Computed values

| Formula | Symmetry | Theory | Result |
|---|---|---|---|
| La4Ti3O12 | R-3 | r²SCAN | wavenumber ν̃ of the most intense IR line 252 cm^-1; integrated IR intensity (strongest peak) 4792 km/mol; IR intensity summed over all modes 27993 km/mol; highest infrared-active longitudinal optical mode frequency 743 cm^-1 |
| tetragonal BiSr4NTe | I4mm | HSE06+SOC | σ/τ (undoped, 600 K) 0.00031 ×10¹⁸ per Ω m s; σ/τ (undoped, 900 K) 0.012 ×10¹⁸ per Ω m s |